DFT results

formula, symmetry, case, theory, remark, result
MgNb3, Pm-3n, -, WC, "doubtful: the average over energy may be far from the value at the Fermi level itself, and can even change the other way", DOS near EF (about ±0.4 eV) 1.373 states/eV per atom
HfMgZn4, F-43m, "(1,1) superlattice", vdW-DF2, doubtful, DOS near EF (about ±0.4 eV) 0.582 states/eV per atom
AgCu3Ni2Al2, Pmm2, -, DFT (r2SCAN), -, DOS near EF (about ±0.4 eV) 0.440 states/eV per atom
Au, Fm-3m, -, RPBE+D3, doubtful, DOS near EF (about ±0.4 eV) 0.293 states/eV per atom
Hf2ZrCB2, P3m1, -, DFT (PBEsol), -, DOS near EF (about ±0.4 eV) 0.410 states/eV per atom
Li4Cu2GeSb, P-4m2, "(1,1) superlattice", DFT (PBE), -, DOS near EF (about ±0.4 eV) 0.201 states/eV per atom
Au2CuPdIn3Sn, Pmm2, "(3,3) superlattice", r2SCAN+SOC, -, DOS near EF (about ±0.4 eV) 0.347 states/eV per atom
CoNiAsP, P3m1, 1 + 1 superlattice, DFT (PBE), -, DOS near EF (about ±0.4 eV) 0.635 states/eV per atom; ω_max(Γ) of the simulation cell 302.5 cm-1